Computed values

r2SCAN+rVV10 gives the band of the Si-O stretch of OH bonded to Si (mixed with the bend of OH bonded to Si; motion of the slab's own bonds; the lower in wavenumber of 2 such; 2 modes per cell) at the reacting site before the step O-SiMe3* + AlMe2(OiPr) → O-AlMe(OiPr)* + SiMe4 (earlier: SiMe3(NMe2) binds at O-H and loses NMe2 as HNMe2) on low-cristobalite SiO₂(101) (single-silanol coverage: 4.9 nm⁻²) (slab model with a cell area of 1.6 nm²) (remark: not checked against measurements) an absolute IR intensity A per cell (E-field perpendicular to the surface) of 320 km/mol. GGA-PBEsol predicts that the band of the O-H stretch of OH bonded to Al and In (one mode per cell) at the reacting site before the step O-H* + O-AlMe2* → (O)2AlMe* + CH4 (earlier: AlMe3 monomer binds at O-H and loses Me as CH4) on a-InGaZnO₄ (6.9 OH/nm²) (slab model with a cell area of 1.2 nm²) (remark: not checked against measurements; one small patch, and a learned potential made the glass) has an absolute IR intensity A per cell (E-field perpendicular to the surface) of 21 km/mol. r2SCAN+rVV10 gives the band of the Hf-N stretch of N bonded to two C and Hf (mixed with the rock of CH3 bonded to C; 3 modes per cell) at the reacting site after the step Si-H* + Hf(NEtMe)4 → Si-Hf(NEtMe)3* + HNEtMe on H-saturated Si(100)-2×1 (two H per dimer, one on each Si) (slab model with a cell area of 1.2 nm²) (remark: not checked against measurements; the product may have lower forms) an absolute IR intensity A per cell (E-field perpendicular to the surface) of 2.8 km/mol. r2SCAN+rVV10 gives the band of the Hf-O stretch of OH bonded to Hf (one mode per cell) at the reacting site after the step O-H* + RuCp2 → O-Ru(C5H5)* + CpH on hydroxylated m-HfO₂(-111) (2.3 terminal OH and 2.3 μ-OH per nm²) (slab model with a cell area of 1.3 nm²) (remark: not checked against measurements; the product may have lower forms; less sure, as it couples to atoms that were held) an absolute IR intensity A per cell (E-field perpendicular to the surface) of 19 km/mol.